PBE0-D3(BJ)//ωB97X-D3(BJ) run on gaseous Ta(SH)2⁻, triplet, anion of: bis(sulfanyl)tantalum (remark: a ground state's spin is unsure) finished: Eel(quintet) − Eel(triplet) = 0.13 eV
ωB97M-V//ωB97X-D3(BJ) run on gaseous IrI2⁺, triplet, cation of: iridium diiodide (remark: a ground state's spin is unsure) finished: Eel(quintet) − Eel(triplet) = 0.11 eV
B2GP-PLYP-D3(BJ)//ωB97X-D3(BJ) run on gaseous MoO(Me-amd)⁻, triplet, anion of: (N,N'-dimethylacetamidinato)oxomolybdenum (remark: a ground state's spin is unsure; spin-contaminated) finished: Eel(quintet) − Eel(triplet) = 0.22 eV
ωB97M-V//ωB97X-D3(BJ) run on gaseous Ru(NMe2)⁻, triplet, anion of: (dimethylamido)ruthenium (remark: spin-contaminated) finished: Eel(quintet) − Eel(triplet) = 0.17 eV
PBE0-D3(BJ)//ωB97X-D3(BJ) run on gaseous MoCpH, name: (cyclopentadienyl)hydridomolybdenum (remark: a ground state's spin is unsure) finished: Eel(quintet) − Eel(triplet) = 0.08 eV
r2SCAN-D4//ωB97X-D3(BJ) run on gaseous Re(OH)4⁻, triplet, anion of: tetrahydroxorhenium (remark: a ground state's spin is unsure) finished: Eel(quintet) − Eel(triplet) = 0.09 eV
PBE0-D3(BJ)//ωB97X-D3(BJ) run on gaseous W(O)H⁻, triplet, anion of: hydridooxotungsten finished: Eel(quintet) − Eel(triplet) = 0.13 eV
B2GP-PLYP-D3(BJ)//ωB97X-D3(BJ) run on gaseous RuF(CO)⁺, triplet, cation of: carbonylfluororuthenium (remark: a ground state's spin is unsure) finished: Eel(quintet) − Eel(triplet) = 0.01 eV
ωB97M-V//ωB97X-D3(BJ) run on gaseous RhOBr, name: bromooxorhodium finished: Eel(quintet) − Eel(triplet) = 0.54 eV
ωB97M-V//ωB97X-D3(BJ) run on gaseous Zr(MeCp)⁻, triplet, anion of: (methylcyclopentadienyl)zirconium (remark: spin-contaminated) finished: Eel(quintet) − Eel(triplet) = 0.40 eV
PBE0-D3(BJ)//ωB97X-D3(BJ) run on gaseous MoMe(CO)2⁺, triplet, cation of: dicarbonyl(methyl)molybdenum finished: Eel(quintet) − Eel(triplet) = 0.39 eV
B2GP-PLYP-D3(BJ)//ωB97X-D3(BJ) run on gaseous RhFCl⁺, triplet, cation of: chlorofluororhodium (remark: a ground state's spin is unsure) finished: Eel(quintet) − Eel(triplet) = 0.07 eV
ωB97M-V//ωB97X-D3(BJ) run on gaseous CoHF⁺, triplet, cation of: fluorohydridocobalt (remark: spin-contaminated) finished: Eel(quintet) − Eel(triplet) = 0.31 eV
B2GP-PLYP-D3(BJ)//ωB97X-D3(BJ) run on gaseous RuCl2Br⁺, triplet, cation of: bromodichlororuthenium (remark: a ground state's spin is unsure) finished: Eel(quintet) − Eel(triplet) = 0.14 eV
ωB97M-V//ωB97X-D3(BJ) run on gaseous Ta(SH), name: (sulfanyl)tantalum (remark: a ground state's spin is unsure) finished: Eel(quintet) − Eel(triplet) = 0.30 eV
ωB97M-V//ωB97X-D3(BJ) run on gaseous Fe(allyl)⁺, triplet, cation of: (allyl)iron (remark: a ground state's spin is unsure; spin-contaminated) finished: Eel(quintet) − Eel(triplet) = 0.12 eV
r2SCAN-D4//ωB97X-D3(BJ) run on gaseous Mo(CO)(PMe3), name: carbonyl(trimethylphosphine)molybdenum finished: Eel(quintet) − Eel(triplet) = 0.24 eV
r2SCAN-D4//ωB97X-D3(BJ) run on gaseous Fe(CO)(NO)⁺, triplet, cation of: carbonyl(nitrosyl)iron (remark: a ground state's spin is unsure) finished: Eel(quintet) − Eel(triplet) = 0.51 eV
r2SCAN-D4//ωB97X-D3(BJ) run on gaseous CrCl3⁺, triplet, cation of: chromium trichloride finished: Eel(quintet) − Eel(triplet) = 1.10 eV
PBE0-D3(BJ)//ωB97X-D3(BJ) run on gaseous Co(O)H2⁻, triplet, anion of: dihydridooxocobalt (remark: a ground state's spin is unsure) finished: Eel(quintet) − Eel(triplet) = -0.03 eV